Formula; Case; Method; Remark; Initial-state In 1s binding-energy shift (relative to its element's mean in the defect-free film) [eV]; Initial-state In 1s binding-energy shift (relative to the same atom without the defect) [eV]
amorphous form of InGaZnO4; "In atom (bonded to 6 O; 2.42 Å from the defect) at interstitial H (charge +1; as a hydroxyl; nearest metals Zn at 2.2 Å, Ga at 2.3 Å, In at 2.4 Å, In at 2.6 Å and Zn at 2.7 Å)"; r2SCAN meta-GGA; "not checked against measurements; a learned potential made the glass; without the cell's charged background, about 0.2 eV higher per unit of positive charge; with the core hole its sign may differ"; 0.04; 0.26
amorphous oxide with a metal composition of In:Ga:Zn = 2:1:1; "In atom (bonded to 6 O; 3.49 Å from the defect) at interstitial H (charge +1; as a hydroxyl; nearest metals Zn at 2.4 Å, Ga at 2.5 Å, In at 2.7 Å, Zn at 2.8 Å and Ga at 3.1 Å)"; r2SCAN meta-GGA; "not checked against measurements; a learned potential made the glass; without the cell's charged background, about 0.2 eV higher per unit of positive charge; with the core hole its sign may differ"; -0.17; 0.05